DFT results

[r²SCAN] LuScMn₂Fe₂C₄ (C2, no. 5): mean nearest-neighbour (NN) distance of manganese for a coordination number of 4 = 1.918 Å, mean nearest-neighbour (NN) distance of iron for a coordination number of 4 = 1.918 Å
[r²SCAN] LuScMn₃FeC₄ (C2, no. 5): mean nearest-neighbour (NN) distance of manganese for a coordination number of 4 = 1.923 Å, mean nearest-neighbour (NN) distance of iron for a coordination number of 4 = 1.932 Å